DFT results

ordered Ba2Al0.5In0.5SnP (Pm) | PET-OMAD-S (machine-learned potential) (remark: without LO-TO splitting) | highest optical phonon frequency at Γ 422 cm⁻¹
N4 Nb1 V2 Zr1 (P4/mmm) | PET-OMat-S (machine-learned potential) (remark: without LO-TO splitting) | highest optical phonon frequency at Γ 615 cm⁻¹
Ag2MgSnS4 (Ama2) | SevenNet-l3i5 (machine-learned potential) (remark: without LO-TO splitting) | highest optical phonon frequency at Γ 336 cm⁻¹
Ba6 P5 Sb1 (P31m) | PET-OMat-S (machine-learned potential) (remark: without LO-TO splitting) | highest optical phonon frequency at Γ 334 cm⁻¹
Na1 Se4 U1 (R-3m) | DFT-LDA (remark: without LO-TO splitting) | highest optical phonon frequency at Γ 217 cm⁻¹
Cu2 F6 Rh1 (R-3) | rVV10 (remark: without LO-TO splitting) | highest optical phonon frequency at Γ 487 cm⁻¹
Ba1 Cu4 P2 (R-3m) | PET-OMat-S (machine-learned potential) (remark: without LO-TO splitting) | highest optical phonon frequency at Γ 300 cm⁻¹
Cr1 Pt6 Ta1 (P-6m2) | MACE-MPA-0 (machine-learned potential) (remark: without LO-TO splitting) | highest optical phonon frequency at Γ 180 cm⁻¹